First-principles data

Compound  Symmetry  System  Functional  Remark  Result
trinickel silicide  Pm-3m  0.2 at% Ni above stoichiometry  RPBE + transition-state theory with r2SCAN vibrations  the same calculation in r2SCAN missed its lab check on diffusion in compounds; uses lower magnetic states in which it wasn't relaxed  Arrhenius activation energy of the Ni net-transport diffusion coefficient (not the tracer one) at 300 °C 2.56 eV; log10 D_Ni (cm²/s) at 100 °C, net transport, not tracer -34.3; log10 D_Ni (cm²/s) at 300 °C, net transport, not tracer -22.3; log10 D_Ni (cm²/s) at 400 °C, net transport, not tracer -18.9
Ni5Al3  Cmmm  Ni content 0.2 at.% above stoichiometry, b axis longer than a  RPBE + transition-state theory with r2SCAN vibrations  the same calculation in r2SCAN missed its lab check on diffusion in compounds; a lower path may exist  activation energy for net-transport (non-tracer) diffusion of Ni along the c axis at 300 °C 2.76 eV; log10 of the mass-transport (non-tracer) diffusion coefficient of Ni along the c axis in cm²/s at 100 °C -37.4; log10 of the mass-transport (non-tracer) diffusion coefficient of Ni along the c axis in cm²/s at 300 °C -24.8; log10 of the mass-transport (non-tracer) diffusion coefficient of Ni along the c axis in cm²/s at 400 °C -21.2
Al3Ni  Pnma  stoichiometric composition  RPBE + transition-state theory with r2SCAN vibrations  the same calculation in r2SCAN missed its lab check on diffusion in compounds; leaves out a mechanism that could be faster; a lower path may exist  Arrhenius activation energy of the b-axis net-transport diffusion coefficient (not the tracer one) of Ni at 300 °C 1.82 eV; lg D of Ni parallel to b at 100 °C, mass-transport diffusivity rather than tracer diffusivity, D in cm² s⁻¹ -26.0; lg D of Ni parallel to b at 300 °C, mass-transport diffusivity rather than tracer diffusivity, D in cm² s⁻¹ -17.4; lg D of Ni parallel to b at 400 °C, mass-transport diffusivity rather than tracer diffusivity, D in cm² s⁻¹ -15.0